Calculated properties

We ran r²SCAN on an In atom (bonded to 5 O and 1 H; to 6 O without the defect; 2.19 Å from the defect) at an O vacancy holding two H (charge 0; as two H on metals; the missing O was bonded to 1 In and 2 Ga; nearest metals Ga at 1.6 Å, In at 2.2 Å, Ga at 2.5 Å, Zn at 2.9 Å and Ga at 3.6 Å) in amorphous InGaZnO4 of low density (5.53 g/cm³) (remark: not checked against measurements; a learned potential made the glass; with the core hole its sign may differ) and found that its initial-state In 1s binding-energy shift (relative to its element's mean in the defect-free film) is -0.01 eV and its initial-state In 1s binding-energy shift (relative to the same atom without the defect) is 0.04 eV.